[hybrid DFT (HSE06)] m-hafnia, Sr–vacancy defect pair (Sr_Hf–V_O), charge -1, spin 1/2, on the O site with 3 Hf at a mean 2.08 Å, about C1 symmetry, nucleus: O with 4 Hf at 2.15 to 2.29 Å, 2.15 Å from the atom with the most spin: principal component of A(¹⁷O) with the smallest absolute value = -21.6 MHz, intermediate-magnitude principal value of the ¹⁷O hyperfine tensor = -21.7 MHz, principal component of A(¹⁷O) with the largest absolute value = -28.4 MHz, core-polarization contribution to the ¹⁷O isotropic hyperfine coupling constant = 1.40 MHz
[hybrid DFT (HSE06)] ordered Hf0.5Zr0.5O2 (space group Pc), F–Sr defect pair (F_O–Sr_Hf), polar orthorhombic phase, Hf and Zr in alternate (001) planes, charge 0, spin 1/2, on the O site with 2 Hf and 1 Zr at a mean 2.11 Å, about C1 symmetry, nucleus: O with 2 Hf at 2.05 to 2.13 Å and 1 Zr at 2.17 Å, 2.71 Å from the atom with the most spin (remark: this charge is never the stable one; the defect's images may have set the spin's place): principal component of A(¹⁷O) with the smallest absolute value = 0.10 MHz, intermediate-magnitude principal value of the ¹⁷O hyperfine tensor = 0.26 MHz, principal component of A(¹⁷O) with the largest absolute value = -15.3 MHz, core-polarization contribution to the ¹⁷O isotropic hyperfine coupling constant = 4.26 MHz
[hybrid DFT (HSE06)] MgO (space group Fm-3m), Na on Mg's site next to Na on Mg's site, charge -1, spin 1/2, about C2v symmetry, nucleus: O with 4 Mg at 2.00 to 2.07 Å and 2 Na at 2.21 Å, 3.37 Å from the atom with the most spin (remark: HSE06, which gave the structure, may spread the hole too far): principal component of A(¹⁷O) with the smallest absolute value = 2.58 MHz, intermediate-magnitude principal value of the ¹⁷O hyperfine tensor = 2.64 MHz, principal component of A(¹⁷O) with the largest absolute value = -12.0 MHz, core-polarization contribution to the ¹⁷O isotropic hyperfine coupling constant = 4.00 MHz
[hybrid DFT (HSE06)] tetragonal STO (space group I4/mcm), Au substitutional on Ti (Au_Ti), charge 0, spin 1/2, about C1 symmetry, nucleus: O with 1 Ti at 1.97 Å, 1 Au at 1.99 Å and 3 Sr at 2.59 to 2.91 Å, 1.99 Å from the atom with the most spin (remark: this charge is never the stable one; some of the distortion may be the host's own): principal component of A(¹⁷O) with the smallest absolute value = -8.30 MHz, intermediate-magnitude principal value of the ¹⁷O hyperfine tensor = -8.32 MHz, principal component of A(¹⁷O) with the largest absolute value = -21.3 MHz, core-polarization contribution to the ¹⁷O isotropic hyperfine coupling constant = 3.04 MHz
[hybrid DFT (HSE06)] alpha-Al2O3 (space group R-3c), Y on Al's site next to Y on Al's site, charge -1, spin 1/2, about C1 symmetry, nucleus: O with 3 Al at 1.79 to 1.97 Å and 1 Y at 2.11 Å, 3.25 Å from the atom with the most spin: principal component of A(¹⁷O) with the smallest absolute value = -58.1 MHz, intermediate-magnitude principal value of the ¹⁷O hyperfine tensor = -58.9 MHz, principal component of A(¹⁷O) with the largest absolute value = -82.1 MHz, core-polarization contribution to the ¹⁷O isotropic hyperfine coupling constant = 4.86 MHz
[hybrid DFT (HSE06)] cubic yttria, Ca–vacancy defect pair (Ca_Y–V_O), charge 0, spin 1/2, on the Y site with 6 O at a mean 2.28 Å, about C1 symmetry, nucleus: O with 4 Y at 2.23 to 2.30 Å, 2.23 Å from the atom with the most spin: principal component of A(¹⁷O) with the smallest absolute value = -6.43 MHz, intermediate-magnitude principal value of the ¹⁷O hyperfine tensor = -6.47 MHz, principal component of A(¹⁷O) with the largest absolute value = -11.3 MHz, core-polarization contribution to the ¹⁷O isotropic hyperfine coupling constant = 1.18 MHz
[hybrid DFT (HSE06)] beta-gallium(III) oxide (space group C2/m), Se substitutional on O (Se_O), charge +1, spin 1/2, on the O site with 3 Ga at a mean 1.91 Å, about C1 symmetry, nucleus: O with 4 Ga at 1.88 to 2.14 Å, 2.98 Å from the atom with the most spin (remark: this charge is never the stable one): principal component of A(¹⁷O) with the smallest absolute value = -10.5 MHz, intermediate-magnitude principal value of the ¹⁷O hyperfine tensor = -10.7 MHz, principal component of A(¹⁷O) with the largest absolute value = -25.4 MHz, core-polarization contribution to the ¹⁷O isotropic hyperfine coupling constant = 3.77 MHz
[hybrid DFT (HSE06)] quartz (silica) (space group P3221), Al–Na defect pair (Al_Si–Na_i), charge -1, spin 1/2, about C1 symmetry, nucleus: O with 1 Si at 1.65 Å, 1 Al at 1.72 Å and 1 Na at 2.19 Å, 1.65 Å from the atom with the most spin (remark: this charge is never the stable one): principal component of A(¹⁷O) with the smallest absolute value = -23.1 MHz, intermediate-magnitude principal value of the ¹⁷O hyperfine tensor = -23.4 MHz, principal component of A(¹⁷O) with the largest absolute value = -33.4 MHz, core-polarization contribution to the ¹⁷O isotropic hyperfine coupling constant = 2.01 MHz
[hybrid DFT (HSE06)] baddeleyite (zirconium dioxide), Mn substitutional on Zr (Mn_Zr), charge -1, spin 2, about C1 symmetry, nucleus: O with 2 Zr at 2.00 to 2.08 Å and 1 Mn at 2.18 Å, 2.18 Å from the atom with the most spin: principal component of A(¹⁷O) with the smallest absolute value = -10.6 MHz, intermediate-magnitude principal value of the ¹⁷O hyperfine tensor = -11.2 MHz, principal component of A(¹⁷O) with the largest absolute value = -16.5 MHz, core-polarization contribution to the ¹⁷O isotropic hyperfine coupling constant = 1.41 MHz
[hybrid DFT (HSE06)] wurtzite gallium nitride, Mn–O defect pair (Mn_Ga–O_N), charge 0, spin 5/2, about Cs symmetry, nucleus: O with 3 Ga at 1.97 to 1.98 Å and 1 Mn at 2.16 Å, part of the defect, 2.16 Å from the atom with the most spin: principal component of A(¹⁷O) with the smallest absolute value = -6.23 MHz, intermediate-magnitude principal value of the ¹⁷O hyperfine tensor = -6.44 MHz, principal component of A(¹⁷O) with the largest absolute value = -8.94 MHz, core-polarization contribution to the ¹⁷O isotropic hyperfine coupling constant = 0.92 MHz
[hybrid DFT (HSE06)] argutite (germania), Cu substitutional on Ge (Cu_Ge), charge 0, spin 3/2, about Cs symmetry, nucleus: O with 2 Ge at 1.84 to 1.86 Å and 1 Cu at 1.90 Å, 1.9 Å from the atom with the most spin: principal component of A(¹⁷O) with the smallest absolute value = -13.3 MHz, intermediate-magnitude principal value of the ¹⁷O hyperfine tensor = -13.4 MHz, principal component of A(¹⁷O) with the largest absolute value = -44.5 MHz, core-polarization contribution to the ¹⁷O isotropic hyperfine coupling constant = 8.19 MHz
[hybrid DFT (HSE06)] B4 zinc oxide, Cu–Ga defect pair (Cu_Zn–Ga_Zn), charge +1, spin 1/2, about C1 symmetry, nucleus: O with 1 Ga at 1.84 Å, 2 Zn at 2.01 Å and 1 Cu at 2.20 Å, 2.2 Å from the atom with the most spin: principal component of A(¹⁷O) with the smallest absolute value = 1.08 MHz, intermediate-magnitude principal value of the ¹⁷O hyperfine tensor = 1.78 MHz, principal component of A(¹⁷O) with the largest absolute value = 3.10 MHz, core-polarization contribution to the ¹⁷O isotropic hyperfine coupling constant = 0.16 MHz
[hybrid DFT (HSE06)] zircon-type hafnium silicate, Mn substitutional on Hf (Mn_Hf), charge -1, spin 2, about C2v symmetry, nucleus: O with 1 Si at 1.60 Å and 1 Hf at 2.01 Å, 2.58 Å from the atom with the most spin, mean of 2 alike: principal component of A(¹⁷O) with the smallest absolute value = -2.00 MHz, intermediate-magnitude principal value of the ¹⁷O hyperfine tensor = -2.11 MHz, principal component of A(¹⁷O) with the largest absolute value = -6.14 MHz, core-polarization contribution to the ¹⁷O isotropic hyperfine coupling constant = 0.64 MHz
[hybrid DFT (HSE06)] anatase titanium dioxide, Mg–H defect pair (Mg_Ti–H_i), charge 0, spin 1/2, about Cs symmetry, nucleus: O with 3 Ti at 1.91 to 2.00 Å, 2.7 Å from the atom with the most spin, mean of 2 alike (remark: this charge is never the stable one): principal component of A(¹⁷O) with the smallest absolute value = -2.91 MHz, intermediate-magnitude principal value of the ¹⁷O hyperfine tensor = -3.07 MHz, principal component of A(¹⁷O) with the largest absolute value = -22.0 MHz, core-polarization contribution to the ¹⁷O isotropic hyperfine coupling constant = 5.23 MHz
[hybrid DFT (HSE06)] IGZO (InGaZnO4) (space group P2/m), Rh substitutional on Ga (Rh_Ga), Ga and Zn ordered in rows, charge 0, spin 1, about Cs symmetry, nucleus: O with 1 Ga at 1.87 Å, 2 Zn at 1.97 to 2.25 Å and 1 Rh at 2.05 Å, 2.05 Å from the atom with the most spin, mean of 2 alike: principal component of A(¹⁷O) with the smallest absolute value = -16.9 MHz, intermediate-magnitude principal value of the ¹⁷O hyperfine tensor = -27.4 MHz, principal component of A(¹⁷O) with the largest absolute value = -41.1 MHz, core-polarization contribution to the ¹⁷O isotropic hyperfine coupling constant = 8.69 MHz
[hybrid DFT (HSE06)] rutile SnO2 (space group P42/mnm), Ru on Sn's site, charge +1, spin 3/2, about D2h symmetry, nucleus: O with 3 Sn at 2.05 to 2.07 Å, 3.62 Å from the atom with the most spin, mean of 4 alike: principal component of A(¹⁷O) with the smallest absolute value = 0.04 MHz, intermediate-magnitude principal value of the ¹⁷O hyperfine tensor = 0.14 MHz, principal component of A(¹⁷O) with the largest absolute value = -0.59 MHz, core-polarization contribution to the ¹⁷O isotropic hyperfine coupling constant = 0.06 MHz
[hybrid DFT (HSE06)] zinc-blende SiGe (space group F-43m), interstitial F next to interstitial O, an ordered alloy, charge 0, spin 1/2, about Cs symmetry, nucleus: O with 1 Si at 1.62 Å and 1 Ge at 1.86 Å, part of the defect, 2.61 Å from the atom with the most spin (remark: this charge is never the stable one; sensitive to the k-mesh): principal component of A(¹⁷O) with the smallest absolute value = -53.6 MHz, intermediate-magnitude principal value of the ¹⁷O hyperfine tensor = -53.8 MHz, principal component of A(¹⁷O) with the largest absolute value = -69.8 MHz, core-polarization contribution to the ¹⁷O isotropic hyperfine coupling constant = 3.17 MHz